Within r²SCAN+U, orthorhombic NiSO₄ (Cmcm) is found to have a bulk modulus K of 94 GPa. Within r2SCAN meta-GGA, monoclinic Rh₄InAs₃ (Pm) is found to have a bulk modulus K of 158 GPa. Within r2SCAN meta-GGA, monoclinic LaTi₂Pd₂ (C2/m) is found to have a bulk modulus K of 96 GPa. tetragonal LaMnSi (P4/nmm) (no spin) was studied in r2SCAN meta-GGA, where its bulk modulus K equals 68 GPa. tetragonal BaTiN₂ (P4/nmm) was studied in r2SCAN meta-GGA, where its bulk modulus K equals 111 GPa. Within r2SCAN meta-GGA, Ca3Si2As4 (P21/c) is found to have a bulk modulus K of 54 GPa. triclinic NaLi₂BP₂O₈ (P1̄) was studied in r²SCAN+rVV10, where its bulk modulus K equals 71 GPa. tetragonal Ti₃Zn₂Ga (P4/mmm) was studied in r²SCAN+rVV10, where its bulk modulus K equals 121 GPa.